Crystal & Symmetry & Functional & Result \\
\hline
Ca$_{5}$Ga$_{2}$As$_{6}$ & Pbam & DFT-r2SCAN & average net Bader charge per Ca atom 1.43 e; average net Bader charge per Ga atom 0.53 e; average net Bader charge per As atom -1.37 e \\
Sr$_{2}$Pd$_{4}$AgBi$_{3}$ & P-4m2 & r2SCAN+rVV10 & average net Bader charge per Sr atom 1.44 e; average net Bader charge per Pd atom -0.63 e; average net Bader charge per Ag atom -0.15 e; average net Bader charge per Bi atom -0.06 e \\
La2GeI2 & R-3m & r2SCAN+rVV10 & average net Bader charge per La atom 1.64 e; average net Bader charge per Ge atom -1.91 e; average net Bader charge per I atom -0.69 e \\
Sc$_{8}$RhAg$_{2}$ & C2/m & DFT-r2SCAN & average net Bader charge per Sc atom 1.23 e; average net Bader charge per Rh atom -3.82 e; average net Bader charge per Ag atom -3.02 e \\
AgBiPtTe3 & Pnma & r2SCAN+rVV10 & average net Bader charge per Ag atom 0.11 e; average net Bader charge per Bi atom 0.71 e; average net Bader charge per Pt atom -0.57 e; average net Bader charge per Te atom -0.09 e \\
Ta$_{3}$Nb$_{6}$Pt & P2$_{1}$/m & DFT-r2SCAN & average net Bader charge per Ta atom -0.05 e; average net Bader charge per Nb atom 0.32 e; average net Bader charge per Pt atom -1.75 e \\
Ni3AuZn2 & P4/mmm & DFT-r2SCAN & average net Bader charge per Ni atom -0.05 e; average net Bader charge per Au atom -0.35 e; average net Bader charge per Zn atom 0.25 e \\
NaAgC$_{2}$ & P4/mmm & DFT-r2SCAN & average net Bader charge per Na atom 0.87 e; average net Bader charge per Ag atom 0.32 e; average net Bader charge per C atom -0.59 e \\
Sn2O(C4O4)·H2O & C2/m & r2SCAN+rVV10 & average net Bader charge per Sn atom 1.47 e; average net Bader charge per H atom 0.64 e; average net Bader charge per C atom 0.87 e; average net Bader charge per O atom -1.29 e \\
Sr$_{2}$Ag & Pnma & DFT-r2SCAN & average net Bader charge per Sr atom 1.06 e; average net Bader charge per Ag atom -2.13 e \\
Sc$_{6}$PdAs$_{2}$S$_{3}$ & C2/m & DFT-r2SCAN & average net Bader charge per Sc atom 1.65 e; average net Bader charge per Pd atom -1.67 e; average net Bader charge per As atom -1.77 e; average net Bader charge per S atom -1.56 e \\
Nb$_{5}$B$_{2}$As & I4/mcm & DFT-r2SCAN & average net Bader charge per Nb atom 0.86 e; average net Bader charge per B atom -1.36 e; average net Bader charge per As atom -1.56 e \\
ordered KCaAs$_{0.5}$P$_{0.5}$ & P4mm & r2SCAN+rVV10 & average net Bader charge per K atom 0.75 e; average net Bader charge per Ca atom 1.37 e; average net Bader charge per As atom -2.11 e; average net Bader charge per P atom -2.13 e \\
CaMgCu$_{17}$ & R3m & DFT-r2SCAN & average net Bader charge per Ca atom 1.40 e; average net Bader charge per Mg atom 1.61 e; average net Bader charge per Cu atom -0.18 e \\
Cs3Hg2PaSe6 & C2/m & r2SCAN+rVV10 & average net Bader charge per Cs atom 0.78 e; average net Bader charge per Hg atom 0.41 e; average net Bader charge per Pa atom 2.19 e; average net Bader charge per Se atom -0.89 e \\
TlSrMnBr$_{5}$ & C2/c & r2SCAN+U+rVV10 & average net Bader charge per Tl atom 0.74 e; average net Bader charge per Sr atom 1.59 e; average net Bader charge per Mn atom 1.32 e; average net Bader charge per Br atom -0.73 e \\
La12Co5Ni & C2/m & r2SCAN+rVV10 & average net Bader charge per La atom 0.75 e; average net Bader charge per Co atom -1.51 e; average net Bader charge per Ni atom -1.50 e \\
NbRuB & P-62m & DFT-r2SCAN & average net Bader charge per Nb atom 1.44 e; average net Bader charge per Ru atom -0.55 e; average net Bader charge per B atom -0.90 e \\
RbFe(HPO$_{3}$)$_{2}$ & P6$_{3}$mc & r2SCAN+U & average net Bader charge per Rb atom 0.90 e; average net Bader charge per Fe atom 2.08 e; average net Bader charge per H atom -0.58 e; average net Bader charge per P atom 3.68 e; average net Bader charge per O atom -1.53 e \\
NaCdZr$_{2}$F$_{11}$ & C2/m & DFT-r2SCAN & average net Bader charge per Na atom 0.92 e; average net Bader charge per Cd atom 1.57 e; average net Bader charge per Zr atom 2.90 e; average net Bader charge per F atom -0.75 e \\
YPd$_{4}$Al$_{3}$ & R-3m & DFT-r2SCAN & average net Bader charge per Y atom 1.80 e; average net Bader charge per Pd atom -1.76 e; average net Bader charge per Al atom 1.75 e \\
Ba$_{2}$Pt$_{4}$Zn$_{3}$Ga & P-4m2 & DFT-r2SCAN & average net Bader charge per Ba atom 1.31 e; average net Bader charge per Pt atom -1.06 e; average net Bader charge per Zn atom 0.38 e; average net Bader charge per Ga atom 0.49 e \\
V$_{8}$Fe & I4/mmm & DFT-r2SCAN & average net Bader charge per V atom 0.14 e; average net Bader charge per Fe atom -1.09 e \\
Ba$_{3}$EuBr$_{8}$ & I4/mmm & r2SCAN+rVV10 & average net Bader charge per Ba atom 1.58 e; average net Bader charge per Eu atom 1.58 e; average net Bader charge per Br atom -0.79 e \\
Zr$_{7}$AmO$_{16}$ & P1, No. 1 & DFT-r2SCAN & average net Bader charge per Am atom 2.40 e; average net Bader charge per Zr atom 2.69 e; average net Bader charge per O atom -1.33 e \\
La$_{5}$RuSi$_{2}$ & Pbam & DFT-r2SCAN & average net Bader charge per La atom 1.14 e; average net Bader charge per Ru atom -1.90 e; average net Bader charge per Si atom -1.91 e \\
AuIn$_{5}$Se$_{8}$ & C2 & r2SCAN+rVV10 & average net Bader charge per Au atom -0.01 e; average net Bader charge per In atom 1.11 e; average net Bader charge per Se atom -0.69 e \\
CaMgSn & Pnma & DFT-r2SCAN & average net Bader charge per Ca atom 1.37 e; average net Bader charge per Mg atom 1.44 e; average net Bader charge per Sn atom -2.80 e \\
Ca$_{2}$Cd$_{2}$Sb$_{3}$ & C2/m & r2SCAN+rVV10 & average net Bader charge per Ca atom 1.42 e; average net Bader charge per Cd atom 0.25 e; average net Bader charge per Sb atom -1.11 e \\
ScAg$_{2}$Zn$_{9}$ & R-3m & DFT-r2SCAN & average net Bader charge per Sc atom 1.54 e; average net Bader charge per Ag atom -0.17 e; average net Bader charge per Zn atom -0.13 e \\
ScHfNiSi$_{2}$ & C2/m & DFT-r2SCAN & average net Bader charge per Sc atom 1.55 e; average net Bader charge per Hf atom 1.37 e; average net Bader charge per Ni atom -0.89 e; average net Bader charge per Si atom -1.01 e \\
MnPt4Zn5 & Pmma & DFT-r2SCAN & average net Bader charge per Mn atom 0.58 e; average net Bader charge per Pt atom -0.75 e; average net Bader charge per Zn atom 0.49 e \\